Calculated properties

| crystal | symmetry | system | theory | remark | result |
|---|---|---|---|---|---|
| cubic ZrN | Fm$\bar{3}$m, no. 225 | vacancy-mediated bismuth diffusion, on the Zr sublattice, in a pair with one Zr vacancy | PBEsol on r2SCAN geometries | not checked against measurements | impurity–vacancy binding energy (positive if attractive) 0.31 eV |
| dissociative (e,2e) reaction of gas-phase Nb(CF$_{3}$)Cl$_{4}$ leading to neutral Nb(CF$_{3}$)Cl$_{3}$ and the Cl⁺ ion | - | - | ωB97M-V//ωB97X-D3(BJ) | not checked against measurements | E$_{th}$ (thermochemical, 0 K) 15.95 eV |
| pristine GaN (10$\bar{1}$0) facet | - | Si atom (in H2ISi; bonded to 2 H and I, and to N of the surface) of reacted SiH2I2 (split into H2ISi (on Ga and N) and I (on Ga)), coverage 1.01 × 10¹⁴ cm⁻² | r2SCAN on r2SCAN+rVV10 geometries | other products may be lower | ground-state QTAIM charge of Si 2.56 e; Bader charge on Si in the core-hole state, including the charge of the hole 1.72 e; adsorbate Bader electron gain in the core-hole state (overstates charge transfer) 0.44 |
| MoHCl$_{3}$ + AlH$_{3}$ → MoH$_{2}$Cl$_{2}$ + AlH$_{2}$Cl (gas-phase ligand exchange) | - | - | ωB97M-V//ωB97X-D3(BJ) | not checked against measurements | 298 K reaction enthalpy -26.6 kJ mol⁻¹; molar Gibbs energy change on reaction at 100 °C and a pressure of 1 bar -34.4 kJ mol⁻¹; molar Gibbs energy change on reaction at 200 °C and a pressure of 1 bar -36.9 kJ mol⁻¹; molar Gibbs energy change on reaction at 300 °C and a pressure of 1 bar -39.5 kJ mol⁻¹; molar Gibbs energy change on reaction at 400 °C and a pressure of 1 bar -42.2 kJ mol⁻¹ |
| P21/c-phase HfO$_{2}$ with 6.25% of the cation sites taken by La and 3.12% of the anion sites taken by H | - | 0 GPa, Hf$_{30}$La$_{2}$O$_{62}$H$_{2}$ quasirandom supercell, single configuration | HSE06 on r2SCAN+rVV10 geometries | not checked against measurements | relative energy with respect to the ferroelectric Pca2_1 phase -39.7 meV per formula unit |
| amorphous SiO$_{2}$ with a surface OH density of 4.1 nm⁻² | - | loss peak (mostly the O-H stretch of hydrogen-bonded OH bonded to Si; the lower in wavenumber of 2 such) in the infrared difference spectrum (after less before, reacting groups only, field normal to the surface, 20 cm-1 line width) of the step O-H* + SiMe3Cl → O-SiMe3* + HCl, A$_{cell}$ = 1.5 nm² | r2SCAN+rVV10 | such values missed their lab check in r2SCAN+rVV10; one small patch, and a learned potential made the glass; the product may have lower forms | harmonic frequency ω 3512 cm⁻¹ |
| 4H-SiC | P63mc | Be on Si's site next to Sc on Si's site, 4H polytype, charge -2, spin 1/2, on the hexagonal site of Si and the quasi-cubic site of Si, about Cs symmetry, nucleus: C with 2 Si at 1.83 Å, 1 Be at 1.88 Å and 1 Sc at 2.11 Å, with the most spin | r2SCAN on HSE06 geometries | in a test radical the isotropic part was over 25% off the all-electron value | ¹³C Fermi contact term a 113 MHz; b(¹³C) (where A∥ = a + 2b) 56.5 MHz |
| O-vacancy defect near the interface between HfO$_{2}$ and GaAs(110) | - | a-HfO$_{2}$, 3.2 Å from interface 1 = upper GaAs(110) surface in contact with HfO$_{2}$, 4×Hf coordination | hybrid DFT (HSE06) | one site in one model | total spin magnetization in charge state +2 0.00 μB; shortest Hf-Hf distance across the vacancy in charge state +2 3.75 angstrom |